Simulation summary

Within r2SCAN+rVV10, Bi1 In1 Mg2 in P4/mmm is found to have an unscreened free-carrier plasma energy ħω_p of 7.66 eV, a minimum Drude plasma frequency over polarization directions of 7.41 eV, a lowest plasmon excitation energy of 12.01 eV, a plasmonic FOM (−Re ε/Im ε) at 633 nm of 0.50, a solar absorptance α_s (opaque) of 23 % and a visible light transmittance of a 10 nm film of 21 %.

Within r2SCAN+rVV10, Bi1 In2 in P6_3/mmc is found to have an unscreened free-carrier plasma energy ħω_p of 6.42 eV, a minimum Drude plasma frequency over polarization directions of 6.36 eV, a lowest plasmon excitation energy of 11.79 eV, a plasmonic FOM (−Re ε/Im ε) at 633 nm of 0.66, a solar absorptance α_s (opaque) of 21 % and a visible light transmittance of a 10 nm film of 11 %.

Co1 S1 Sn1 in Pmn2_1 was studied in r2SCAN, where its unscreened free-carrier plasma energy ħω_p equals 3.05 eV, its minimum Drude plasma frequency over polarization directions equals 1.91 eV, its lowest plasmon excitation energy equals 19.45 eV, its solar absorptance α_s (opaque) equals 51 %, its visible light transmittance of a 10 nm film equals 20 % and its hyperbolic bandwidth equals 0.22 eV.

CaCoSi3 in I4mm was studied in r2SCAN, where its unscreened free-carrier plasma energy ħω_p equals 4.02 eV, its minimum Drude plasma frequency over polarization directions equals 3.75 eV, its lowest plasmon excitation energy equals 17.20 eV, its plasmonic FOM (−Re ε/Im ε) at 633 nm equals 0.03, its solar absorptance α_s (opaque) equals 42 % and its visible light transmittance of a 10 nm film equals 25 %.

Ga4 Ni4 Y3 in Immm was studied in r2SCAN, where its unscreened free-carrier plasma energy ħω_p equals 4.48 eV, its minimum Drude plasma frequency over polarization directions equals 3.59 eV, its lowest plasmon excitation energy equals 13.93 eV, its plasmonic FOM (−Re ε/Im ε) at 633 nm equals 0.60, its solar absorptance α_s (opaque) equals 34 % and its visible light transmittance of a 10 nm film equals 33 %.

Within r2SCAN, Y2Pd14B5 in I41/amd is found to have an unscreened free-carrier plasma energy ħω_p of 2.60 eV, a minimum Drude plasma frequency over polarization directions of 1.83 eV, a plasmonic FOM (−Re ε/Im ε) at 633 nm of 0.07, a solar absorptance α_s (opaque) of 42 %, a visible light transmittance of a 10 nm film of 24 % and a hyperbolic bandwidth of 0.00 eV.

Within r2SCAN, Al8 Fe4 Tb1 in I4/mmm is found to have an unscreened free-carrier plasma energy ħω_p of 3.93 eV, a minimum Drude plasma frequency over polarization directions of 3.04 eV, a lowest plasmon excitation energy of 17.34 eV, a plasmonic FOM (−Re ε/Im ε) at 633 nm of 0.00, a solar absorptance α_s (opaque) of 44 % and a visible light transmittance of a 10 nm film of 29 %.

Within r2SCAN, Ag6 P2 Sr1 in P4/mmm is found to have an unscreened free-carrier plasma energy ħω_p of 4.19 eV, a minimum Drude plasma frequency over polarization directions of 3.71 eV, a lowest plasmon excitation energy of 10.89 eV, a solar absorptance α_s (opaque) of 43 %, a visible light transmittance of a 10 nm film of 36 % and a hyperbolic bandwidth of 0.00 eV.

Within r2SCAN+rVV10, Sn2BiSb in R-3m is found to have an unscreened free-carrier plasma energy ħω_p of 8.68 eV, a minimum Drude plasma frequency over polarization directions of 8.63 eV, a lowest plasmon excitation energy of 5.03 eV, a plasmonic FOM (−Re ε/Im ε) at 633 nm of 2.3, a solar absorptance α_s (opaque) of 12 % and a visible light transmittance of a 10 nm film of 16 %.

C1 Se2 V2 in R-3m was studied in r2SCAN+rVV10, where its unscreened free-carrier plasma energy ħω_p equals 1.91 eV, its minimum Drude plasma frequency over polarization directions equals 0.73 eV, its lowest plasmon excitation energy equals 7.94 eV, its solar absorptance α_s (opaque) equals 52 %, its visible light transmittance of a 10 nm film equals 24 % and its hyperbolic bandwidth equals 0.00 eV.

Within r2SCAN, SrPa4O10 in I4/mmm is found to have an unscreened free-carrier plasma energy ħω_p of 1.08 eV, a minimum Drude plasma frequency over polarization directions of 0.48 eV, a lowest plasmon excitation energy of 15.51 eV, a solar absorptance α_s (opaque) of 81 %, a visible light transmittance of a 10 nm film of 94 % and a hyperbolic bandwidth of 0.00 eV.

Within r2SCAN, Ge3 La1 Mn1 in P6_3/mmc is found to have an unscreened free-carrier plasma energy ħω_p of 3.63 eV, a minimum Drude plasma frequency over polarization directions of 3.10 eV, a lowest plasmon excitation energy of 15.70 eV, a solar absorptance α_s (opaque) of 42 %, a visible light transmittance of a 10 nm film of 21 % and a hyperbolic bandwidth of 0.00 eV.

Gd3 N2 S1 in P-3m1 was studied in r2SCAN, where its unscreened free-carrier plasma energy ħω_p equals 3.70 eV, its minimum Drude plasma frequency over polarization directions equals 1.75 eV, its lowest plasmon excitation energy equals 1.68 eV, its interband transition threshold equals 0.56 eV, its transparency bandwidth above the plasmon resonance equals 0.00 eV and its solar absorptance α_s (opaque) equals 62 %.

Co1 Si3 Y2 in P6/mmm was studied in r2SCAN, where its unscreened free-carrier plasma energy ħω_p equals 3.22 eV, its minimum Drude plasma frequency over polarization directions equals 3.04 eV, its lowest plasmon excitation energy equals 16.34 eV, its solar absorptance α_s (opaque) equals 51 %, its visible light transmittance of a 10 nm film equals 31 % and its hyperbolic bandwidth equals 0.00 eV.

Within r2SCAN, Ca2PdAl6 in P-3m1 is found to have an unscreened free-carrier plasma energy ħω_p of 4.60 eV, a lowest plasmon excitation energy of 13.83 eV, a plasmonic FOM (−Re ε/Im ε) at 633 nm of 0.42, a solar absorptance α_s (opaque) of 34 %, a visible light transmittance of a 10 nm film of 24 % and a hyperbolic bandwidth of 0.00 eV.

Ga3 Pt1 Sc4 in P4/mmm was studied in r2SCAN, where its unscreened free-carrier plasma energy ħω_p equals 3.46 eV, its minimum Drude plasma frequency over polarization directions equals 2.48 eV, its lowest plasmon excitation energy equals 13.89 eV, its plasmonic FOM (−Re ε/Im ε) at 633 nm equals 0.12, its solar absorptance α_s (opaque) equals 41 % and its visible light transmittance of a 10 nm film equals 22 %.

Zr3As2 in Pnma was studied in r2SCAN, where its unscreened free-carrier plasma energy ħω_p equals 2.12 eV, its minimum Drude plasma frequency over polarization directions equals 1.76 eV, its lowest plasmon excitation energy equals 18.66 eV, its solar absorptance α_s (opaque) equals 48 %, its visible light transmittance of a 10 nm film equals 31 % and its hyperbolic bandwidth equals 0.00 eV.

Y2RuIn3 in P63/mmc was studied in r2SCAN, where its unscreened free-carrier plasma energy ħω_p equals 2.11 eV, its minimum Drude plasma frequency over polarization directions equals 1.98 eV, its lowest plasmon excitation energy equals 13.04 eV, its solar absorptance α_s (opaque) equals 46 %, its visible light transmittance of a 10 nm film equals 24 % and its hyperbolic bandwidth equals 0.00 eV.

La4SI5 in C2/m was studied in r2SCAN+rVV10, where its unscreened free-carrier plasma energy ħω_p equals 1.56 eV, its minimum Drude plasma frequency over polarization directions equals 0.41 eV, its lowest plasmon excitation energy equals 14.33 eV, its solar absorptance α_s (opaque) equals 64 %, its visible light transmittance of a 10 nm film equals 68 % and its hyperbolic bandwidth equals 0.03 eV.

Mg6PtAu5 in Immm was studied in r2SCAN, where its unscreened free-carrier plasma energy ħω_p equals 7.98 eV, its minimum Drude plasma frequency over polarization directions equals 7.81 eV, its lowest plasmon excitation energy equals 14.33 eV, its plasmonic FOM (−Re ε/Im ε) at 633 nm equals 2.0, its solar absorptance α_s (opaque) equals 16 % and its visible light transmittance of a 10 nm film equals 25 %.

Within r2SCAN, Ru2 Sc1 Si1 in Cmcm is found to have an unscreened free-carrier plasma energy ħω_p of 4.18 eV, a minimum Drude plasma frequency over polarization directions of 2.32 eV, a lowest plasmon excitation energy of 20.40 eV, a solar absorptance α_s (opaque) of 43 %, a visible light transmittance of a 10 nm film of 24 % and a hyperbolic bandwidth of 0.45 eV.

Au1 Rh1 Ta2 in Pmmm was studied in r2SCAN, where its unscreened free-carrier plasma energy ħω_p equals 6.18 eV, its minimum Drude plasma frequency over polarization directions equals 5.91 eV, its lowest plasmon excitation energy equals 14.19 eV, its plasmonic FOM (−Re ε/Im ε) at 633 nm equals 0.24, its solar absorptance α_s (opaque) equals 37 % and its visible light transmittance of a 10 nm film equals 20 %.

Within r2SCAN, Y6Mg5Sb in Cmmm is found to have an unscreened free-carrier plasma energy ħω_p of 2.38 eV, a minimum Drude plasma frequency over polarization directions of 1.97 eV, a lowest plasmon excitation energy of 12.19 eV, a plasmonic FOM (−Re ε/Im ε) at 633 nm of 0.22, a solar absorptance α_s (opaque) of 44 % and a visible light transmittance of a 10 nm film of 27 %.

Ga2 Pd2 Pt1 in Cmc2_1 was studied in r2SCAN, where its unscreened free-carrier plasma energy ħω_p equals 4.49 eV, its minimum Drude plasma frequency over polarization directions equals 4.06 eV, its lowest plasmon excitation energy equals 15.01 eV, its plasmonic FOM (−Re ε/Im ε) at 633 nm equals 0.19, its solar absorptance α_s (opaque) equals 40 % and its visible light transmittance of a 10 nm film equals 27 %.

Within r2SCAN, Ba2 Mg9 Sr1 in R-3m is found to have an unscreened free-carrier plasma energy ħω_p of 3.45 eV, a minimum Drude plasma frequency over polarization directions of 3.23 eV, a lowest plasmon excitation energy of 9.25 eV, a plasmonic FOM (−Re ε/Im ε) at 633 nm of 0.81, a solar absorptance α_s (opaque) of 28 % and a visible light transmittance of a 10 nm film of 33 %.

C1 Dy5 Si3 in P6_3/mcm was studied in r2SCAN, where its unscreened free-carrier plasma energy ħω_p equals 1.97 eV, its minimum Drude plasma frequency over polarization directions equals 1.19 eV, its lowest plasmon excitation energy equals 14.98 eV, its solar absorptance α_s (opaque) equals 53 %, its visible light transmittance of a 10 nm film equals 28 % and its hyperbolic bandwidth equals 0.00 eV.

Al1 V1 Zr1 in P4mm was studied in r2SCAN, where its unscreened free-carrier plasma energy ħω_p equals 2.87 eV, its minimum Drude plasma frequency over polarization directions equals 1.62 eV, its lowest plasmon excitation energy equals 17.26 eV, its solar absorptance α_s (opaque) equals 42 %, its visible light transmittance of a 10 nm film equals 20 % and its hyperbolic bandwidth equals 0.00 eV.

La3 Pd4 in Cmcm was studied in r2SCAN, where its unscreened free-carrier plasma energy ħω_p equals 2.81 eV, its minimum Drude plasma frequency over polarization directions equals 2.46 eV, its lowest plasmon excitation energy equals 10.35 eV, its plasmonic FOM (−Re ε/Im ε) at 633 nm equals 0.12, its solar absorptance α_s (opaque) equals 46 % and its visible light transmittance of a 10 nm film equals 36 %.

Within r2SCAN, Nb2 Ta5 Ti1 in I4/mmm is found to have an unscreened free-carrier plasma energy ħω_p of 7.34 eV, a minimum Drude plasma frequency over polarization directions of 7.28 eV, a lowest plasmon excitation energy of 13.86 eV, a plasmonic FOM (−Re ε/Im ε) at 633 nm of 0.57, a solar absorptance α_s (opaque) of 32 % and a visible light transmittance of a 10 nm film of 40 %.

Within r2SCAN, B1 Nb2 Rh6 in Fm-3m is found to have an unscreened free-carrier plasma energy ħω_p of 3.46 eV, a lowest plasmon excitation energy of 11.63 eV, a solar absorptance α_s (opaque) of 40 %, a visible light transmittance of a 10 nm film of 8 % and an average interband ε₂ between 800 and 2500 nm of 38.

YSc4Sb5 in Immm was studied in r2SCAN+rVV10, where its unscreened free-carrier plasma energy ħω_p equals 2.60 eV, its lowest plasmon excitation energy equals 15.46 eV, its solar absorptance α_s (opaque) equals 56 %, its visible light transmittance of a 10 nm film equals 30 %, its hyperbolic bandwidth equals 0.00 eV and its average interband ε₂ between 800 and 2500 nm equals 11.

ScRuRhGe in F-43m was studied in r2SCAN, where its unscreened free-carrier plasma energy ħω_p equals 1.82 eV, its lowest plasmon excitation energy equals 15.85 eV, its solar absorptance α_s (opaque) equals 50 %, its visible light transmittance of a 10 nm film equals 22 % and its average interband ε₂ between 800 and 2500 nm equals 23.